| Compound | Space group | System | Theory | Remark | Result |
|---|---|---|---|---|---|
| 4H-SiC | - | hafnium substitutional on silicon (Hf_Si), 4H structure, k site of the Si sublattice, charge state 0, n_def = 1e20 cm⁻³ | r²SCAN + T-matrix and Boltzmann transport | this method missed its lab check | mean phonon-defect scattering rate from the mass change alone (2 THz) 3.2 ns⁻¹; mean phonon-defect scattering rate from the mass change alone (3 THz) 36 ns⁻¹; mean phonon-defect scattering rate from the mass change alone (4 THz) 520 ns⁻¹; mean phonon-defect scattering rate from the mass change alone (6 THz) 140 ns⁻¹; mean phonon-defect scattering rate from the mass change alone (8 THz) 63 ns⁻¹; mean phonon-defect scattering rate from the mass change alone (12 THz) 67 ns⁻¹ |
| GaInZnO4 | No. 160 | magnesium substitutional on gallium (Mg_Ga), ordered structure, -1 charge state, defect concentration 1×10²⁰ cm⁻³, electron-phonon scattering neglected | HSE06 (partly with r²SCAN force constants) + T-matrix and Boltzmann transport | the same calculation in r2SCAN missed its lab check on dopants that give free carriers; the real, disordered material conducts heat much less well | mean phonon-defect scattering rate from the mass change alone (0.5 THz) 0.0022 ns⁻¹; mean phonon-defect scattering rate from the mass change alone (1 THz) 0.034 ns⁻¹; mean phonon-defect scattering rate from the mass change alone (1.5 THz) 0.17 ns⁻¹; mean phonon-defect scattering rate from the mass change alone (2 THz) 0.47 ns⁻¹; mean phonon-defect scattering rate from the mass change alone (3 THz) 0.70 ns⁻¹; mean phonon-defect scattering rate from the mass change alone (4 THz) 3.0 ns⁻¹ |